Ti35Nb in P-6m2; r2SCAN; density: 4.70 g/cc; energy relative to competing phases: 32 meV per atom; E_coh: 4.71 eV per atom; total density of states (TDOS) at EF: 0.88 per eV per atom
Sb3Se4 in C2/m; r2SCAN+rVV10; density: 5.85 g/cc; energy relative to competing phases: 95 meV per atom; E_coh: 2.92 eV per atom; total density of states (TDOS) at EF: 0.19 per eV per atom
InSb2S4I in C2/m; r2SCAN; density: 4.78 g/cc; energy relative to competing phases: 39 meV per atom; E_coh: 3.01 eV per atom
silver diphosphide (AgP2) in P21/c; r2SCAN; density: 4.96 g/cc; energy relative to competing phases: 0 meV per atom; E_coh: 3.26 eV per atom [experiment: density = 5.01 g/cm³]
Ba16Mn7CrO32 in C2/m; r2SCANh; density: 6.43 g/cc; energy relative to competing phases: 38 meV per atom
Y2SnSb in Cmcm; r2SCAN+rVV10; density: 6.10 g/cc; energy relative to competing phases: 14 meV per atom; E_coh: 4.87 eV per atom; total density of states (TDOS) at EF: 0.35 per eV per atom
Ag18ZnN6Se5O18 in P1; r2SCAN; density: 6.57 g/cc; energy relative to competing phases: 392 meV per atom; E_coh: 3.08 eV per atom
CoAs2O6 in P-31m; r2SCAN; density: 5.70 g/cc; energy relative to competing phases: -38 meV per atom; E_coh: 4.37 eV per atom
Ti3O4 in I4/mmm; PBEsol; density: 5.06 g/cc; energy relative to competing phases: 21 meV per atom; total density of states (TDOS) at EF: 0.31 per eV per atom
Li17Ag3Sn6 in P31m; r2SCAN+rVV10; density: 4.08 g/cc; energy relative to competing phases: 19 meV per atom; E_coh: 2.60 eV per atom; total density of states (TDOS) at EF: 0.27 per eV per atom
RuCuGe24Si32P6 in P1; r2SCANh; density: 3.78 g/cc; energy relative to competing phases: 105 meV per atom
Zr6Nb6C11 in C2/m; r2SCAN; density: 7.08 g/cc; energy relative to competing phases: 23 meV per atom; E_coh: 7.65 eV per atom; total density of states (TDOS) at EF: 0.27 per eV per atom